Simulation summary

r2SCAN meta-GGA predicts that Au4Ca3Ge4 in Immm has a partial DOS of Ca 3d states at EF per eV and Ca atom of 0.33, a partial DOS of Au 5d states at EF per eV and Au atom of 0.13, a partial DOS of Ge 4s states at EF per eV and Ge atom of 0.039 and a partial DOS of Ge 4p states at EF per eV and Ge atom of 0.57. r²SCAN+rVV10 shifted to the HSE06 gap gives CrAsS3 in Pnma a refractive index at 589 nm for light polarized along a of 3.68, a refractive index nb at 589 nm of 3.69 and a n (E ∥ c, λ = 589 nm) of 3.45. r²SCAN+rVV10 shifted to the HSE06 gap gives CuLaPCl in R-3m an index of refraction at 589 nm for light polarized perpendicular to the c-axis of 3.78 and a n (E ∥ c, λ = 589 nm) of 3.74. r2SCAN meta-GGA predicts that AlGa3Mg4Sr2 in P-4m2 has an absorptive part of the interband relative permittivity at 0.5 eV of 83, an absorptive part of the interband relative permittivity at 0.75 eV of 31, an absorptive part of the interband relative permittivity at 1 eV of 27, an absorptive part of the interband relative permittivity at 1.25 eV of 17, an absorptive part of the interband relative permittivity at 1.5 eV of 9.1 and an absorptive part of the interband relative permittivity at 2 eV of 15. HSE06 hybrid DFT gives ZrLaOSe2 in C2/m a calculated bandgap of 0.39 eV. r2SCAN meta-GGA gives Mo3W3B4 in Amm2 (remark: metallic, and in good metals electrons carry most of the heat) a bulk modulus divided by modulus of rigidity of 1.76, a longitudinal sound velocity of 6.75 km/s, a transverse sound velocity of 3.84 km/s, an average elastic wave velocity vm of 4.27 km/s, a θ_Debye of 565 K and a minimum lattice thermal conductivity κ_min of 1.6 W/m-K. r²SCAN+rVV10 predicts that PaGaCl5 in C2/c has a volume per atom of 31.5 Å³/atom. r2SCAN meta-GGA gives AlGaIrRu in Pmmm a partial DOS of Ru 4d states at EF per eV and Ru atom of 0.59, a partial DOS of Ir 5d states at EF per eV and Ir atom of 0.28, a partial DOS of Ga 4s states at EF per eV and Ga atom of 0.007, a partial DOS of Ga 4p states at EF per eV and Ga atom of 0.094 and a partial DOS of Al 3p states at EF per eV and Al atom of 0.11. r²SCAN+rVV10 predicts that TmTl2RbCl6 in R-3 has a basal-plane hole effective mass of 2.4 mₑ and a mh* (∥ c) of 9.2 mₑ. r²SCAN+U shifted to the HSE06 gap predicts that K2Co(SeO4)2·2H2O in P-1 has a 589 nm refractive index for polarization 14° off the c-axis of 1.64, a refractive index at 589 nm in a direction 57° from the a axis of 1.68 and a refractive index at 589 nm in a direction 33° from the a axis of 1.69. r²SCAN+U+rVV10 gives MoN2F5 in Immm a nearest-neighbour N–N distance of 1.09 Å and a Mo–F nearest-neighbor distance of 1.84 Å. r2SCAN meta-GGA gives MgVRh2 in P4/mmm a partial DOS of V 3d states at EF per eV and V atom of 1.08 and a partial DOS of Rh 4d states at EF per eV and Rh atom of 0.48. r²SCAN+rVV10 predicts that Cs2ThCl4F2 in C2/m has an electron DOS effective mass of 11 mₑ, a Nc at 300 K of 9.1e+20 cm^-3, an energy separation to the next conduction band of 0.01 eV, an effective mass (holes) of 4.6 mₑ, a mh* (DOS) of 6.0 mₑ and a Nv at 300 K of 3.7e+20 cm^-3. r2SCAN meta-GGA gives Sn6Cu6Sr in Immm a hyperbolic window width of 0.00 eV and an average interband ε₂ between 800 and 2500 nm of 63. r2SCAN meta-GGA gives Na6AgF12 in R-3 a Vzz(Na) of 0.97 ×10²¹ V/m², a Na quadrupolar asymmetry parameter ηQ of 0.12, a Na quadrupolar coupling magnitude of 2.43 MHz, a highest nuclear quadrupole resonance frequency of sodium of 1.22 MHz, a Vzz(Ag) of 0.55 ×10²¹ V/m² and an Ag quadrupolar asymmetry parameter ηQ of 0.00. r2SCAN meta-GGA predicts that Sr8In2P in C2/m has an In atomic magnetic moment μ(In) of 0.07 Bohr magnetons and a P atomic magnetic moment μ(P) of 0.03 Bohr magnetons. HSE06 hybrid DFT predicts that PtCaGeSi2 in I4mm has a calculated bandgap of 0.00 eV. r2SCAN meta-GGA predicts that BaSr2CaAu in P4/mmm has a real permittivity ε′ at 633 nm of -5.0 and an ε″(633 nm) of 8.9. r²SCAN+rVV10 predicts that UMg2Na3Te6 in C2/m has a b-axis hole mass mh,b of 0.60 mₑ, an effective mass of holes at 9° to the a-axis of 0.87 mₑ and a hole effective mass at 9° from the normal to the ab plane of 2.8 mₑ. r2SCAN meta-GGA gives Bi2O2(SeO4) in Ccce a bulk modulus B0 of 109 GPa. r2SCAN meta-GGA gives Ga2Pd3Mg2 in C2/m an electronic density of states at the Fermi level N(EF) of 0.27 per eV per atom. r2SCAN meta-GGA predicts that ScCoAl2 in Cmcm has an electronic density of states at the Fermi level N(EF) of 0.68 per eV per atom. r²SCAN+U predicts that Ni3B7O13Cl in F-43c has a volumetric mass density of 3.82 g/cm³. r²SCAN+rVV10 predicts that ZrFeRbSe3 in P21/m has a Fe–Se nearest-neighbor distance of 2.42 Å, a Zr–Se nearest-neighbor distance of 2.70 Å and a Rb–Se nearest-neighbor distance of 3.36 Å. r²SCAN+U gives LuCrO4 in I4122 a Vzz(Lu) of 9.05 ×10²¹ V/m², a Lu quadrupolar asymmetry parameter ηQ of 0.36, a Lu quadrupolar coupling magnitude of 764 MHz, a highest nuclear quadrupole resonance frequency of lutetium of 161 MHz, a Vzz(Cr) of 10.7 ×10²¹ V/m² and a Cr quadrupolar asymmetry parameter ηQ of 0.52. r²SCAN+rVV10 gives AuBa2Sb2 in C2/m an electronic density of states at the Fermi level N(EF) of 0.049 per eV per atom. r2SCAN meta-GGA predicts that RhLa3Ca in Pm-3m has a G-modulus of 11.4 GPa, a Young modulus of 31.1 GPa, a Poisson ratio (ν) of 0.36, a volumetric mass density of 4.98 g/cm³, a bulk modulus −V(∂P/∂V) of 37.3 GPa and an elastic anisotropy (universal index) of 0.00. r2SCAN meta-GGA predicts that Al2Nb3N in P4132 has a G-modulus of 122 GPa, a Young modulus of 307 GPa, a Poisson ratio (ν) of 0.25, a volumetric mass density of 6.61 g/cm³, a bulk modulus −V(∂P/∂V) of 208 GPa and an elastic anisotropy (universal index) of 0.04. Experiment gives it a density of 6.61 g/cm³ (cubic, X-ray density from lattice parameter). r2SCAN meta-GGA gives Sn3Ti5P in P63/mcm a free-carrier plasma frequency of 2.40 eV, a vF,rms of 2.61 ×10⁵ m/s, a ρλ of 23.2 ×10⁻¹⁶ Ω m², a minimum plasma energy ħω_p of 2.07 eV, a plasma frequency along the direction where it is highest of 2.95 eV and a product of bulk resistivity and mean free path (ρ0λ) along the optimal axis of 16.0 ×10⁻¹⁶ Ω m². r²SCAN+U predicts that NpFeTlO6 in P-31c has a formation energy of -1.93 eV per atom. r2SCAN meta-GGA predicts that In2ScLa3 in Ibam has an In quadrupolar coupling magnitude of 35.5 MHz and a highest nuclear quadrupole resonance frequency of indium of 5.90 MHz. r²SCAN+rVV10 predicts that Bi4Mg2CaSr in I4mm has a bulk modulus B0 of 37 GPa.